With DFT (PBE), we obtain for CuPt-ordered InAlP2 [R3m, #160] a cell parameter a of 4.050 Å, a c-axis length of 19.89 Å, a volumetric mass density of 3.593 g/cm3, an avg. NN distance rNN of 2.429 Å, a minimum distance from P to its nearest neighbors of 2.371 Å and a maximum first-shell bond length around phosphorus of 2.582 Å.